Calculated properties

- gadolinium sesquichloride (#12), Gd_i^{×} center, 30-atom cell: DFT (r2SCAN) net μ_spin per cell 94 μB, maximum local spin moment 7.538 μB
- chalcopyrite CdGeAs2 (I-42d), Mn substituting for Cd, 1 in 8: vdW-DF2 net μ_spin per cell 4.926 μB, maximum local spin moment 3.972 μB
- pyrite-type lead dioxide, Ag_Pb center, 1 in 8: vdW-DF-cx net μ_spin per cell 0.931 μB, maximum local spin moment 0.231 μB
- rhombohedral lanthanum gallate, Na_La center, 1 in 6: DFT (r2SCAN) net μ_spin per cell 2 μB, maximum local spin moment 0.302 μB
- wurtzite InAs (P63mc), Ti substituting for In, 1 in 18: hybrid DFT (HSE06) (remark: doubtful) net μ_spin per cell 1 μB, maximum local spin moment 0.029 μB
- PdTl2Br4 (#123), Br_Tl^{×} center, 28-atom cell: r²SCAN+rVV10 (remark: doubtful: the moment doesn't fit the electron count, so bands are partly filled on this k-mesh) net μ_spin per cell 1.341 μB, maximum local spin moment 0.678 μB
- MgGeSn2O6 (#146), In_Sn center (site 1 of 2), 1 in 8: DFT-PBEsol net μ_spin per cell 0.994 μB, maximum local spin moment 0.093 μB
- La3NiInS7 (P63): r²SCAN+rVV10 net μ_spin per cell 4 μB, maximum local spin moment 1.421 μB